{"formula": "RuCoGa2", "sg": "Fm-3m", "xc": "GGA-PBEsol", "bulk modulus B0 [GPa]": 214}
{"formula": "Ag6SiCrO8", "sg": "R3", "xc": "GGA-PBE", "average volume per atom [Å³/atom]": 15.2}
{"formula": "O₆Sn₂SrZn", "sg": "R3, #146", "xc": "GGA-PBEsol", "formation enthalpy [eV atom⁻¹]": -1.91}
{"formula": "Ta₂Zr", "sg": "I4/mmm, #139", "case": "[001] axis strained uniaxially by -3%", "xc": "rSCAN", "density of states N(E) averaged over approximately EF ± 0.2 eV [states/eV per atom]": 1.268, "mean magnitude of the group velocity on the Fermi surface [10⁵ m/s]": 3.735}
{"formula": "NbPtSe₄", "sg": "P2/m, #10", "xc": "DFT-LDA", "density of states N(E) averaged over approximately EF ± 0.2 eV [states/eV per atom]": 0.616}
{"formula": "KS₂Sb", "sg": "C2/c, #15", "case": "+3.38% shear deformation between [001] and [010]", "xc": "r²SCAN", "mean nearest-neighbor separation [Å]": 2.628, "smallest first-neighbour distance of potassium [Å]": 3.202, "longest K bond length in the first coordination shell [Å]": 3.257}
{"formula": "Ag₂AlAu", "sg": "P3m1, #156", "case": "at 2.5 gigapascals", "xc": "LAK", "density of states N(E) averaged over approximately EF ± 0.2 eV [states/eV per atom]": 0.169}
{"formula": "In₆S₅Te", "case": "ultrathin sheet, uniaxially strained by +1.5% along a shortest lattice vector, transverse dimensions unchanged", "xc": "r²SCAN+rVV10", "remark": "doubtful", "IP [eV]": 6.52}
{"formula": "P₂PbSi", "sg": "R3m, #160", "case": "at 2 gigapascals", "xc": "DFT-LDA", "average volume per atom [Å³/atom]": 23.5}
{"formula": "AlGa₂InO₆", "sg": "P-3m1, #164", "case": "+1.5% (10-10) biaxial strain, out-of-plane dimension fixed", "xc": "GGA-PBEsol", "calculated Eg (direct) [eV]": 1.717}
{"formula": "PbGeSSe", "sg": "Amm2", "xc": "DFT-LDA", "electron effective mass [m_0]": 0.18}
{"formula": "ClLi", "sg": "I4/mmm, #139", "experiment": "ClLi (NaCl structure, Fm-3m): band gap 9.5 eV (approximate value)", "xc": "HSE06@PBE", "calculated Eg (direct) [eV]": 7.196}
{"formula": "In4Te2SeS", "sg": "I-4m2", "case": "+3% biaxial strain in the (001) plane", "xc": "GGA-PBEsol", "density of states N(E) averaged over approximately EF ± 0.2 eV [states/eV per atom]": 0.412, "mean biaxial stress (tension positive) [GPa]": 2.356}
{"formula": "SeTe₃W₂", "sg": "P3m1, #156", "case": "-2.4% (0001) biaxial strain, out-of-plane dimension fixed", "xc": "GGA-PBE", "calculated energy band gap [eV]": 0.60}
{"formula": "As₂Sb₂Se₃Te₃", "sg": "Pm, #6", "case": "[100] axis strained uniaxially by +2.4%", "xc": "PBE+D3(BJ)", "longest Te bond length in the first coordination shell [Å]": 3.324, "average transverse strain [%]": -1.057}
{"formula": "AgAsCl₆CsRb", "sg": "F-43m, #216", "xc": "GGA-PBEsol", "electron effective mass [m_0]": 0.33}
{"formula": "Ga₂In₂SSe₃", "sg": "P3m1, #156", "case": "under biaxial strain of -2% in the (0001) plane", "xc": "PBE+D3(BJ)", "average volume per atom [Å³/atom]": 25.3}
{"formula": "PbGeS2", "sg": "Pmc21", "case": "-1.5% uniaxial strain along [100], other dimensions held", "xc": "rev-vdW-DF2", "energy relative to the unstrained structure [meV/atom]": 1.537, "uniaxial tensile stress (negative in compression) [GPa]": -1.253}
{"formula": "Cd₃S₂SeSn₃Te₃", "sg": "Cm, #8", "xc": "rVV10", "average volume per atom [Å³/atom]": 27.9}
{"formula": "AlGa₃InN₅", "sg": "P1, #1", "case": "P1 ordered phase, 80% dissimilar pairs", "xc": "GFN1-xTB (tight binding)", "Hill shear modulus [GPa]": 46.06, "isotropic Young's modulus in the Voigt–Reuss–Hill (VRH) scheme [GPa]": 118.9, "maximum zone-centre vibrational frequency of the computational cell [cm-1]": 516.2, "energy difference ΔE with respect to the Cm ordered configuration [meV/atom]": -9.493}
{"formula": "Li2NbAsO6", "sg": "R3", "xc": "SevenNet-l3i5 (machine-learned potential)", "lowest zone-center optical phonon frequency (negative if imaginary) [cm-1]": 133.0}
{"formula": "Ni₂SSe", "sg": "R-3m, #166", "xc": "r²SCAN", "density of states N(E) averaged over approximately EF ± 0.4 eV [states/eV per atom]": 0.679}
{"formula": "Mo₄Te₃", "sg": "R-3m, #166", "case": "under biaxial strain of -0.8% in the (0001) plane", "xc": "PET-OMAD-S (machine-learned potential)", "average volume per atom [Å³/atom]": 18.7}
{"formula": "CaO₆SrZr₂", "sg": "P4/mmm, #123", "xc": "r²SCAN+rVV10", "calculated Eg (direct) [eV]": 4.205}
{"formula": "InGaAs2", "sg": "P3m1", "xc": "GGA-PBE", "formation enthalpy [eV atom⁻¹]": -0.25}
{"formula": "trigonal Te", "experiment": "band gap 0.34 eV (hexagonal)", "xc": "HSE", "calculated energy band gap [eV]": 0.60}
{"formula": "alpha-quartz GeO2", "sg": "P3221", "xc": "GGA-PBEsol", "remark": "doubtful", "hole effective mass (harmonic mean over directions) [m_0]": 4.242}
{"formula": "As₂In₇P₅", "sg": "Imm2, #44", "case": "Imm2 ordered phase, 48% dissimilar pairs", "xc": "PET-OMat-S (machine-learned potential)", "average volume per atom [Å³/atom]": 27.3}
{"formula": "Si₃Sn", "sg": "P3m1, #156", "xc": "DFT-LDA", "C44 [GPa]": 39.92}
{"formula": "perovskite CdCsF₃", "case": "[001] axis strained uniaxially by +1.2%", "xc": "r²SCAN", "average volume per atom [Å³/atom]": 18.2}
{"formula": "Nb₃Te₄", "sg": "P6₃/m, #176", "case": "under biaxial strain of +1.5% in the (0001) plane", "experiment": "unstrained Nb3Te4 (Nb3Te4 type, P63/m): band gap 0 eV (a metal, no gap)", "xc": "GGA-PBE", "calculated energy band gap [eV]": 0.00}
{"formula": "O₂Ti", "sg": "P4₂/nmc, #137", "case": "fixed HfO₂ cell", "experiment": "unstrained O2Ti (anatase, I41/amd): smallest direct gap 3.5 eV", "xc": "r²SCAN+SOC", "calculated Eg (direct) [eV]": 2.471}